Within r2SCAN molecular dynamics, the recoil ejection of Cl from the surface of initially bare Mo(110), then modified (added Cl: 7.2 per nm²) (kick along the outward normal to the Cl atom, which has 3 Cl-Mo bonds to the surface and is outermost, 0.84 nm² cell at 0 K, one trajectory after a recoil of 4.51 eV) (remark: the fragment may still share charge with the slab where its flight was stopped) is found to have a largest force drawing Cl back toward the surface of 1.99 eV/Å, an outward normal displacement of Cl at peak force of 0.68 angstrom, an outgoing angle θ_out measured from the normal as the Cl gets clear of the surface of 7 degrees, a surface-parallel component of the Cl kinetic energy at escape of 0.02 eV, a slab KE as Cl clears the surface of 0.15 eV and a maximum slab-atom displacement d_max as the Cl clears the surface of 0.29 angstrom.
The recoil ejection of Cl from the surface of p(2×2)-reconstructed Ge(100) slab (initially adsorbate-free, tilted dimers) with Cl added at a surface density of 4.7 nm⁻² (one trajectory with 4.054 eV imparted along the outward normal to the topmost atom, Cl, held to the surface by 1 Cl-Ge bond, 1.28 nm² surface cell at 0 K) was studied in r2SCAN molecular dynamics, where its largest force drawing Cl back toward the surface equals 2.38 eV/Å, its outward normal displacement of Cl at peak force equals 0.58 angstrom, its outgoing angle θ_out measured from the normal as the Cl gets clear of the surface equals 21 degrees, its surface-parallel component of the Cl kinetic energy at escape equals 0.06 eV, its slab KE as Cl clears the surface equals 0.18 eV and its maximum slab-atom displacement d_max as the Cl clears the surface equals 0.47 angstrom.